DFT (r2SCAN) gives lanthanum cobalt arsenide (La2Co3As4) [P-4m2, no. 115] an average Bader volume per La atom of 21.0 Å3, an average Bader volume per Co atom of 13.0 Å3 and an average Bader volume per As atom of 21.5 Å3.
DFT (r2SCAN) predicts that intermetallic Ba8RhPd2Ag [P2/m, no. 10] has an average Bader volume per Ba atom of 43.2 Å3, an average Bader volume per Rh atom of 47.8 Å3, an average Bader volume per Pd atom of 48.6 Å3 and an average Bader volume per Ag atom of 54.2 Å3.
r2SCAN+rVV10 predicts that Sn4Se3S [Pmn21] has an average Bader volume per Sn atom of 24.3 Å3, an average Bader volume per Se atom of 30.5 Å3 and an average Bader volume per S atom of 27.8 Å3.
DFT (r2SCAN) predicts that Mg2Ni3In [P63/mmc] has an average Bader volume per Mg atom of 6.1 Å3, an average Bader volume per Ni atom of 18.7 Å3 and an average Bader volume per In atom of 21.1 Å3.
r2SCAN+U predicts that manganese iron oxide (Mn9Fe4O24) [Cm, no. 8] has an average Bader volume per Mn atom of 6.8 Å3, an average Bader volume per Fe atom of 8.1 Å3 and an average Bader volume per O atom of 13.2 Å3.
r2SCAN+rVV10 predicts that stannite-type Cu2HgSiTe4 has an average Bader volume per Cu atom of 16.8 Å3, an average Bader volume per Hg atom of 28.5 Å3, an average Bader volume per Si atom of 17.4 Å3 and an average Bader volume per Te atom of 35.2 Å3.
DFT (r2SCAN) predicts that intermetallic Y4MgZn5 [P4/mmm, no. 123] has an average Bader volume per Y atom of 17.5 Å3, an average Bader volume per Mg atom of 7.2 Å3 and an average Bader volume per Zn atom of 27.8 Å3.
DFT (r2SCAN) gives intermetallic TbCd2 [P6/mmm, no. 191] an average Bader volume per Tb atom of 19.9 Å3 and an average Bader volume per Cd atom of 26.4 Å3.
DFT (r2SCAN) predicts that Ti3Ru2Au [P4/mmm] has an average Bader volume per Ti atom of 9.6 Å3, an average Bader volume per Ru atom of 20.1 Å3 and an average Bader volume per Au atom of 22.7 Å3.
r2SCAN+rVV10 predicts that magnesium manganese telluride (Mg4MnTe5) [I-4, no. 82] has an average Bader volume per Mg atom of 7.6 Å3, an average Bader volume per Mn atom of 17.4 Å3 and an average Bader volume per Te atom of 56.3 Å3.
r2SCAN+rVV10 predicts that chromium selenide (CrSe2) [R3m, no. 160] has an average Bader volume per Cr atom of 10.1 Å3 and an average Bader volume per Se atom of 25.2 Å3.
DFT (r2SCAN) predicts that SrTcO3 [Imma] has an average Bader volume per Sr atom of 15.6 Å3, an average Bader volume per Tc atom of 10.2 Å3 and an average Bader volume per O atom of 12.0 Å3.
DFT (r2SCAN) gives intermetallic ZrCu [Pm-3m, no. 221] an average Bader volume per Zr atom of 15.8 Å3 and an average Bader volume per Cu atom of 18.9 Å3.
DFT (r2SCAN) predicts that yttrium zirconium gallium nitride (Y2Zr4Ga3N3) [C2/c, no. 15] has an average Bader volume per Y atom of 15.8 Å3, an average Bader volume per Zr atom of 14.3 Å3, an average Bader volume per Ga atom of 25.1 Å3 and an average Bader volume per N atom of 13.3 Å3.
r2SCAN+U predicts that double perovskite Sr2MnTeO6 [P21/c, no. 14] has an average Bader volume per Sr atom of 16.1 Å3, an average Bader volume per Mn atom of 9.3 Å3, an average Bader volume per Te atom of 8.4 Å3 and an average Bader volume per O atom of 13.4 Å3.
DFT (r2SCAN) predicts that intermetallic Er3Ir3Ga8 [Immm, no. 71] has an average Bader volume per Er atom of 15.7 Å3, an average Bader volume per Ir atom of 21.3 Å3 and an average Bader volume per Ga atom of 17.0 Å3.
DFT (r2SCAN) predicts that intermetallic YAgInSn [Pmmm, no. 47] has an average Bader volume per Y atom of 16.4 Å3, an average Bader volume per Ag atom of 23.2 Å3, an average Bader volume per In atom of 24.8 Å3 and an average Bader volume per Sn atom of 28.4 Å3.
DFT (r2SCAN) predicts that KNaAmTaO5 [P4/nmm] has an average Bader volume per K atom of 20.0 Å3, an average Bader volume per Na atom of 8.0 Å3, an average Bader volume per Am atom of 17.3 Å3, an average Bader volume per Ta atom of 10.5 Å3 and an average Bader volume per O atom of 15.7 Å3.
DFT (r2SCAN) predicts that intermetallic IrPd7Pt4 [P-3m1, no. 164] has an average Bader volume per Ir atom of 15.3 Å3, an average Bader volume per Pd atom of 14.3 Å3 and an average Bader volume per Pt atom of 16.0 Å3.
DFT (r2SCAN) gives Li5SnAs3 [C2/c] an average Bader volume per Li atom of 3.9 Å3, an average Bader volume per Sn atom of 25.3 Å3 and an average Bader volume per As atom of 43.7 Å3.
DFT (r2SCAN) gives Ca2AgFeO3Se [P4/nmm, no. 129] an average Bader volume per Ag atom of 17.7 Å3, an average Bader volume per Ca atom of 12.4 Å3, an average Bader volume per Fe atom of 8.0 Å3, an average Bader volume per O atom of 14.1 Å3 and an average Bader volume per Se atom of 27.7 Å3.
DFT (r2SCAN) gives intermetallic La2PdPtCu [P21/m, no. 11] an average Bader volume per La atom of 22.5 Å3, an average Bader volume per Pd atom of 23.2 Å3, an average Bader volume per Pt atom of 30.0 Å3 and an average Bader volume per Cu atom of 16.4 Å3.
DFT (r2SCAN) gives Y3PtZn3Si2 [P-62m] an average Bader volume per Y atom of 15.5 Å3, an average Bader volume per Pt atom of 26.2 Å3, an average Bader volume per Zn atom of 16.1 Å3 and an average Bader volume per Si atom of 26.1 Å3.
r2SCAN+U gives NiFeO(PO4) [Pnma, no. 62] an average Bader volume per Ni atom of 9.2 Å3, an average Bader volume per Fe atom of 7.9 Å3, an average Bader volume per P atom of 2.7 Å3 and an average Bader volume per O atom of 13.4 Å3.
DFT (r2SCAN) gives intermetallic Ni2Pt5Cu2 [C2/m, no. 12] an average Bader volume per Ni atom of 10.1 Å3, an average Bader volume per Pt atom of 16.3 Å3 and an average Bader volume per Cu atom of 10.3 Å3.
r2SCAN+U predicts that lithium lanthanum cerium fluoride (Li2LaCeF8) [I-4, no. 82] has an average Bader volume per Li atom of 3.1 Å3, an average Bader volume per La atom of 17.4 Å3, an average Bader volume per Ce atom of 16.8 Å3 and an average Bader volume per F atom of 15.3 Å3.
r2SCAN+rVV10 predicts that Cu2HgI2Cl2 [P2, no. 3] has an average Bader volume per Cu atom of 15.2 Å3, an average Bader volume per Hg atom of 26.6 Å3, an average Bader volume per I atom of 39.5 Å3 and an average Bader volume per Cl atom of 28.1 Å3.
r2SCAN+rVV10 gives CsCu2IBrCl [P21/m, no. 11] an average Bader volume per Cs atom of 37.9 Å3, an average Bader volume per Cu atom of 13.9 Å3, an average Bader volume per I atom of 39.7 Å3, an average Bader volume per Br atom of 36.4 Å3 and an average Bader volume per Cl atom of 30.5 Å3.
DFT (r2SCAN) gives intermetallic Ta5Ru6Sn [P2/m, no. 10] an average Bader volume per Ta atom of 13.5 Å3, an average Bader volume per Ru atom of 17.8 Å3 and an average Bader volume per Sn atom of 15.3 Å3.
DFT (r2SCAN) gives intermetallic Mg6Ag2In [Immm, no. 71] an average Bader volume per Mg atom of 9.5 Å3, an average Bader volume per Ag atom of 42.1 Å3 and an average Bader volume per In atom of 51.8 Å3.
DFT (r2SCAN) predicts that intermetallic Sc4NiIn12 [Im-3m, no. 229] has an average Bader volume per Sc atom of 13.8 Å3, an average Bader volume per Ni atom of 15.1 Å3 and an average Bader volume per In atom of 25.5 Å3.
DFT (r2SCAN) predicts that intermetallic Ni2Cu [P-3m1, no. 164] has an average Bader volume per Ni atom of 10.8 Å3 and an average Bader volume per Cu atom of 10.8 Å3.